Computed values

BaCd11 (space group I41/amd), (001) surface / r²SCAN / γ_surf 0.72 J/m²
Bi2WO4(TeO3)2(100) (space group C2/c, no. 15) / r2SCAN+rVV10 / semi-local DFT electron affinity (EA) 2.72 eV / depth of the valence band maximum below the vacuum level in semilocal DFT 5.89 eV
lithium tungsten oxide Li4WO5 (space group P-1, no. 2) / HSE / formation energy -2.25 eV per atom
iron aluminum silicide Fe5AlSi4 (space group R-3m, no. 166) / r²SCAN / bulk modulus B 264 GPa
Ag2CdGeTeS3 (space group Cm, no. 8) / r²SCAN / r2SCAN high-frequency relative permittivity 7.61
V16Se15Br (space group Cm, no. 8) / r²SCAN / maximum atomic magnetic moment μ_max 2.46 Bohr magnetons / saturation magnetic polarisation J_s 0.00 T / FM stabilisation energy against the most favourable competing order -211 meV per magnetic atom
permingeatite (Cu3SbSe4), element: Sb / r2SCAN+rVV10 / difference between the highest and lowest ¹²¹Sb site isomer shifts 0.00 mm/s / nuclear quadrupole coupling constant (NQCC) of ¹²¹Sb 0.19 mm/s
1T-HfS2 (space group P-3m1) / r2SCAN+D4 / volume 22.8 Å³/atom